Simulation summary

| Crystal | Case | Theory | Remark | Result |
|---|---|---|---|---|
| amorphous In-Zn oxide (In:Zn = 2:1) | In atom (bonded to 6 O at 2.06 to 2.51 Å), defect-free, quenched sample 1 | r2SCAN with semicore states | such values missed their lab check, which had only other elements; a learned potential made the glass; the sign means little, as η is near 1 | ¹¹⁵In NQCC (C_Q) 211 MHz |
| amorphous InGaZnO4 (a-InGaZnO4) | In atom (bonded to 6 O; 3.37 Å from the defect) at an O vacancy holding two H (charge +2; as one H on metal and a hydroxyl; the missing O was bonded to 3 In and 1 Zn; nearest metals In at 1.8 Å, Zn at 2.0 Å, In at 2.4 Å, In at 2.6 Å and Ga at 3.5 Å) | DFT (r2SCAN) | such values missed their lab check, which had only other elements; a learned potential made the glass; includes a lasting rearrangement of the glass | ¹¹⁵In NQCC (C_Q) -237 MHz; ηQ 0.22 |
| amorphous multicomponent oxide with In, Ga and Zn cations in a mole ratio of 3:1:2 | In atom (bonded to 6 O; 3.84 Å from the defect) at an O vacancy holding one H (charge -1; as H on metal; the missing O was bonded to 2 In and 2 Zn; nearest metals In at 1.3 Å, In at 1.7 Å, In at 2.8 Å, Zn at 3.8 Å and Ga at 3.8 Å) | DFT (r2SCAN) | such values missed their lab check, which had only other elements; a learned potential made the glass; metals trap two of the electrons, and in HSE06 such forms are almost never as stable as charge +1 | ¹¹⁵In NQCC (C_Q) -161 MHz; ηQ 0.23 |
| amorphous In-Ga-Zn oxide (In:Ga:Zn = 3:1:1) | In atom (bonded to 5 O; 3.89 Å from the defect) at an O vacancy (charge 0; the missing O was bonded to 2 In and 1 Ga; nearest metals Ga at 1.6 Å, In at 1.9 Å, In at 2.6 Å, In at 3.5 Å and In at 3.7 Å) | HSE06 on r2SCAN geometries | such values missed their lab check, which had only other elements; a learned potential made the glass; it may ionize in a larger cell | ¹¹⁵In NQCC (C_Q) 142 MHz |
| amorphous multicomponent oxide with In, Ga and Zn cations in a mole ratio of 4:2:3 | In atom (bonded to 5 O; 3.40 Å from the defect) at interstitial H (charge -1; as a hydroxyl; nearest metals Ga at 2.2 Å, Zn at 2.2 Å, Ga at 2.5 Å, Zn at 2.6 Å and In at 3.1 Å) | HSE06 on r2SCAN geometries | such values missed their lab check, which had only other elements; a learned potential made the glass; metals trap two of the electrons, and in HSE06 such forms are almost never as stable as charge +1; includes a lasting rearrangement of the glass | ¹¹⁵In NQCC (C_Q) -312 MHz |
| amorphous multicomponent oxide with In, Ga and Zn cations in a mole ratio of 1:1:2 | In atom (bonded to 6 O; to 5 O without the defect; 2.69 Å from the defect) at interstitial H (charge +1; as a hydroxyl; nearest metals Zn at 2.3 Å, Zn at 2.6 Å, Zn at 2.6 Å, In at 2.7 Å and In at 2.8 Å) | LAK on r2SCAN geometries | such values missed their lab check, which had only other elements; a learned potential made the glass | ¹¹⁵In NQCC (C_Q) 170 MHz |
| amorphous In-Ga-Zn oxide (In:Ga:Zn = 10:1:1) | In atom (with a share of the trapped electrons; neighbours O at 2.07, 2.13 and 2.13 Å; H at 2.34 Å; nearest metal In at 2.97 Å; 1.66 Å from the defect) at an O vacancy holding one H (charge -1; as H on metal; the missing O was bonded to 3 In and 1 Zn; nearest metals In at 1.7 Å, In at 2.0 Å, In at 2.3 Å, In at 3.5 Å and In at 3.9 Å) | HSE06 on r2SCAN geometries | such values missed their lab check, which had only other elements; a learned potential made the glass; it may ionize in a larger cell; metals trap two of the electrons, and in HSE06 such forms are almost never as stable as charge +1; the sign means little, as η is near 1 | ¹¹⁵In NQCC (C_Q) 219 MHz; ηQ 0.89 |
| amorphous In-Ga-Zn oxide (In:Ga:Zn = 4:1:1) | In atom (bonded to 5 O; to 6 O without the defect; 3.97 Å from the defect) (the higher in coupling of 2 such) at an O vacancy (charge +2; the missing O was bonded to 2 In and 2 Ga; nearest metals Ga at 2.2 Å, In at 2.3 Å, In at 2.5 Å, Ga at 2.8 Å and Zn at 3.3 Å) | LAK on r2SCAN geometries | such values missed their lab check, which had only other elements; a learned potential made the glass; includes a lasting rearrangement of the glass | ¹¹⁵In NQCC (C_Q) 204 MHz |
| amorphous multicomponent oxide with In, Ga and Zn cations in a mole ratio of 5:1:3 | In atom (neighbours O at 2.15, 2.21, 2.22, 2.34 and 2.48 Å; H at 1.86 Å; nearest metal Zn at 3.12 Å; 1.86 Å from the defect) at an O vacancy holding one H (charge +1; as H on metal; the missing O was bonded to 3 In and 1 Zn; nearest metals In at 2.0 Å, In at 2.2 Å, Zn at 2.2 Å, In at 2.7 Å and In at 3.5 Å) | DFT (r2SCAN) | such values missed their lab check, which had only other elements; a learned potential made the glass; the sign means little, as η is near 1 | ¹¹⁵In NQCC (C_Q) 164 MHz; ηQ 0.98 |
| amorphous multicomponent oxide with In, Ga and Zn cations in a mole ratio of 3:2:1 | In atom (bonded to 5 O; 3.49 Å from the defect) at interstitial H (charge +1; as a hydroxyl; nearest metals Ga at 2.4 Å, Ga at 2.7 Å, In at 2.8 Å, Ga at 3.1 Å and Ga at 3.4 Å) | LAK on r2SCAN geometries | such values missed their lab check, which had only other elements; a learned potential made the glass | ¹¹⁵In NQCC (C_Q) 229 MHz |
| a-In-Ga-O (cation ratio In:Ga = 3:1) | In atom (neighbours O at 2.16, 2.19, 2.20, 2.21 and 2.25 Å; H at 1.81 Å; nearest metal In at 3.24 Å; 1.81 Å from the defect) at interstitial H (charge -1; as H on metal; nearest metals In at 1.8 Å, In at 2.1 Å, In at 3.1 Å, In at 3.5 Å and In at 3.7 Å) | LAK on r2SCAN geometries | such values missed their lab check, which had only other elements; a learned potential made the glass; usually not the lowest form at this charge; the sign means little, as η is near 1 | ¹¹⁵In NQCC (C_Q) -204 MHz; ηQ 0.95 |
| amorphous multicomponent oxide with In, Ga and Zn cations in a mole ratio of 2:1:1 | In atom (bonded to 6 O; 3.97 Å from the defect) at an O vacancy (charge 0; the missing O was bonded to 1 In, 1 Ga and 1 Zn; nearest metals Zn at 1.5 Å, Ga at 1.7 Å, In at 2.1 Å, Ga at 2.9 Å and Zn at 3.5 Å) | DFT (r2SCAN) | such values missed their lab check, which had only other elements; a learned potential made the glass | ¹¹⁵In NQCC (C_Q) 209 MHz; ηQ 0.45 |
| amorphous multicomponent oxide with In, Ga and Zn cations in a mole ratio of 2:2:1 | In atom (bonded to 5 O and 1 H; to 5 O without the defect; 1.83 Å from the defect) at interstitial H (charge -1; as H on metal; nearest metals Zn at 1.8 Å, In at 1.8 Å, Ga at 2.5 Å, Ga at 3.1 Å and In at 3.2 Å) | DFT (r2SCAN) | such values missed their lab check, which had only other elements; a learned potential made the glass; usually not the lowest form at this charge | ¹¹⁵In NQCC (C_Q) 235 MHz; ηQ 0.12 |
| amorphous In2O3 | In atom (bonded to 5 O at 2.02 to 2.27 Å), defect-free, quenched sample 2 | r2SCAN with semicore states | such values missed their lab check, which had only other elements; a learned potential made the glass | ¹¹⁵In NQCC (C_Q) 157 MHz |
| amorphous In-Zn oxide (In:Zn = 1:1) | In atom (bonded to 5 O; to 6 O without the defect; 2.44 Å from the defect) at an O vacancy holding one H (charge +1; as H on metal; the missing O was bonded to 1 In and 3 Zn; nearest metals Zn at 1.9 Å, Zn at 2.0 Å, Zn at 2.2 Å, In at 2.4 Å and Zn at 3.0 Å) | HSE06 on r2SCAN geometries | such values missed their lab check, which had only other elements; a learned potential made the glass | ¹¹⁵In NQCC (C_Q) 201 MHz |
| amorphous In-Ga-Zn oxide (In:Ga:Zn = 2:1:3) | In atom (bonded to 6 O at 2.10 to 2.30 Å), defect-free, quenched sample 1 | DFT (r2SCAN) | such values missed their lab check, which had only other elements; a learned potential made the glass | ¹¹⁵In NQCC (C_Q) -217 MHz; ηQ 0.83 |
| amorphous In-Ga-Zn oxide (In:Ga:Zn = 1:2:1) | In atom (bonded to 5 O; 3.78 Å from the defect) at an O vacancy holding one H (charge +1; as H on metal; the missing O was bonded to 1 In and 2 Ga; nearest metals Ga at 1.8 Å, In at 1.9 Å, Ga at 2.2 Å, Ga at 3.6 Å and Ga at 3.7 Å) | HSE06 on r2SCAN geometries | such values missed their lab check, which had only other elements; a learned potential made the glass; includes a lasting rearrangement of the glass | ¹¹⁵In NQCC (C_Q) 214 MHz |
| amorphous In-Ga oxide (In:Ga = 1:1) | In atom (bonded to 5 O at 2.07 to 2.31 Å), defect-free, quenched sample 3 | r2SCAN with semicore states | such values missed their lab check, which had only other elements; a learned potential made the glass; the sign means little, as η is near 1 | ¹¹⁵In NQCC (C_Q) 369 MHz |